Q: What does r2SCAN give for KCd2AlF8 (space group P2/m)?
A: The E(VB) − E(VB−1) is 0.37 eV.

Task: estimate the r2SCAN result for Y₃IrC₄ (space group Immm, orthorhombic).
Answer: ε2 at 3 eV excluding the intraband (Drude) term 12 and ε2 at 5 eV excluding the intraband (Drude) term 7.0

Q: What does r2SCAN give for PdPt5 (space group Cmmm)?
A: The single-crystal elastic constant C44 is 101 GPa, the single-crystal elastic constant C55 is 97.1 GPa and the single-crystal elastic constant C66 is 2.3 GPa.

Q: What does r2SCAN give for La3Ni4Si2 (space group C2/m)?
A: The resistivity–mean free path product along the worst axis is 37.1 ×10⁻¹⁶ Ω m².